| crystal | space group | case | method | remark | work function Φ [eV] |
|---|---|---|---|---|---|
| ordered Hf₀.₆Ti₀.₄Se₁.₆Te₀.₄ | - | Cl_{Se} defect (site 1 of 8) in a sheet, 1 in 16 | hybrid DFT (HSE06) | - | 4.9 |
| MoPt₅ | - | (010) film, about 12 Å thick, with Au for the outermost Pt | hybrid DFT (HSE06) | - | 5.1 |
| C14 Be₂Re(101̄0) | - | 11.3 Å film | TASK | - | 4.3 |
| VPd | Pnma | (110) surface, 7.9 Å film | DFT (r2SCAN) | doubtful: the cells may be in different spin or electronic states, so their differences needn't come from the stated change | 4.2 |
| Fe4Co | Fmmm | (001) surface, 9.9 Å film | DFT (r2SCAN) | - | 4.8 |
| ThCr2Si2-type LaCo₂P₂(101) | - | 3.5 Å film | DFT-PBEsol | - | 4.5 |
| Si₃CSn₂(010) | Cm | 5.8 Å film | optB88-vdW | - | 5.0 |
| Ta₂WAl(110) | P4/mmm | 4.7 Å film | DFT (r2SCAN) | - | 4.9 |